Computed values

When Ti3Fe5P4 (Pm) is calculated with DFT-r2SCAN, the mean Bader charge (Ti) is 1.43 e, the mean Bader charge (Fe) is 0.17 e and the mean Bader charge (P) is -1.29 e.
We ran r2SCAN+rVV10 on Br6Fr2ScTl (Fm-3m) and found that its volume is 38.1 Å³ per atom.
We ran DFT-r2SCAN on InMg4Pt15 (P4/mmm) and found that its unscreened plasma energy of free electrons is 5.14 eV, its least unscreened plasma energy over polarisations is 4.28 eV, its lowest plasmon is 19.83 eV, its plasmonic quality −ε1/ε2 at 633 nm is 0.15, its sunlight absorbed by an opaque piece is 32 % and its daylight through a 10 nm film is 15 %.
When Al3BaGa (I4mm) is calculated with DFT-r2SCAN, the resistivity times mean free path along worst axis is 58.0 ×10⁻¹⁶ Ω m².
We ran DFT-r2SCAN on Al2BeSe4 (I-4) and found that its bulk modulus is 51 GPa.
We ran DFT-r2SCAN on IrNi2Ru2 (P2_1/m) and found that its resistivity times mean free path along worst axis is 13.5 ×10⁻¹⁶ Ω m².
We ran r2SCAN+U on Tl2Co3ScF12 (C2/m) and found that its mean Bader basin volume (Tl) is 34.7 Å³, its mean Bader basin volume (Co) is 8.3 Å³, its mean Bader basin volume (Sc) is 8.1 Å³ and its mean Bader basin volume (F) is 15.0 Å³.
When As2RaSi (I-42d) is calculated with r2SCAN+rVV10, the hole mass (in the ab plane) is 0.82 m_e and the hole mass (along c) is 0.22 m_e.
When Mg4Rh3Zn (I4/mmm) is calculated with DFT-r2SCAN, the interband ε2 (0.5 eV) is 58, the interband ε2 (0.75 eV) is 53, the interband ε2 (1 eV) is 45, the interband ε2 (1.25 eV) is 32, the interband ε2 (1.5 eV) is 26 and the interband ε2 (2 eV) is 14.
We ran r2SCAN+U shifted to the HSE06 gap on F4LiTi (Cmmm) and found that its onset of direct absorption at 1 per μm is 5.34 eV, its calculated onset above band gap is 1.64 eV, its onset of direct absorption at 10 per μm is 8.01 eV, its direct absorption at 589 nm is 0.00 per μm and its efficiency of an ideal solar cell 0.5 μm thick by direct absorption is 0.0 %.
We ran r2SCAN+rVV10 on Al2Br8LiTl (P-3) and found that its electron mass (in the ab plane) is 1.3 m_e and its electron mass (along c) is 2.9 m_e.
When RuSi2Y5 (Pbam) is calculated with DFT-r2SCAN, the nearest neighbours (Y–Ru) is 2.66 Å and the nearest neighbours (Y–Si) is 3.00 Å.